DFT results

Compound	Space group	Theory	Electron effective mass [m_0]
monoclinic Cs6GaBAs4	C2, No. 5	PBEsol+D3(BJ)	0.31